With r²SCAN+rVV10, we obtain for a C atom (in C2F3O2; bonded to 3 F and C) of reacted CF3COOH (split into C2F3O2 (on Si) and H (on O)) on dried non-crystalline SiO₂ with strained, surface-exposed Si and free OH at an areal density of 1.4 nm⁻² (surface coverage 0.69 nm⁻²) (remark: one small patch, and a learned potential made the glass; the surface is metastable, as it has a lower form; other products may be lower) a smallest bonded C–F distance of 1.33 angstrom, a longest C–F bond length of 1.34 angstrom, a d(C–C) of 1.54 angstrom and a Δz above the uppermost heavy atom of the adsorbate-free surface of 2.3 angstrom.

With r²SCAN+rVV10, we obtain for a C atom (in C4F5; bonded to 2 F and C, and to Ir of the surface) of reacted hexafluorobutadiene (split into F (on Ir) and C4F5 (on Ir and O)) on Ir(111) surface with a 1/4 ML (2×2) oxygen overlayer in fcc hollow sites (surface coverage 0.98 nm⁻²) (remark: other products may be lower) a smallest bonded C–F distance of 1.37 angstrom, a longest C–F bond length of 1.38 angstrom, a d(C–C) of 1.52 angstrom, an adsorbate–surface C–Ir bond length of 2.08 angstrom and a Δz above the uppermost heavy atom of the adsorbate-free surface of 0.8 angstrom.

With r²SCAN+rVV10, we obtain for a C atom (bonded to 3 F and C; one of 2 alike) of intact adsorbed hexafluoroacetylacetone (enol) on fluorinated (1̄11) surface of monoclinic HfO₂ with 18.3 F atoms per nm² (surface coverage 0.76 nm⁻²) (remark: the surface is metastable, as it has a lower form; a bond of the surface opens) a smallest bonded C–F distance of 1.32 angstrom, a longest C–F bond length of 1.34 angstrom, a d(C–C) of 1.55 angstrom and a Δz above the uppermost heavy atom of the adsorbate-free surface of 1.8 angstrom.

With r²SCAN+rVV10, we obtain for a C atom (in C2HF3O2; bonded to 3 F and C) of reacted CF3COOH (inserted into a surface Si-Si bond) on Si(100)-(2×1) with every dimer capped by one OH and one H, the OH groups aligned on one side of the row (surface coverage 0.85 nm⁻²) (remark: other products may be lower) a smallest bonded C–F distance of 1.34 angstrom, a longest C–F bond length of 1.35 angstrom, a d(C–C) of 1.54 angstrom and a Δz above the uppermost heavy atom of the adsorbate-free surface of 1.3 angstrom.